Computed values

We ran r2SCAN+rVV10 on the (111) facet of PtInSn in No. 216 and found that its specific surface energy is 1.02 J m⁻².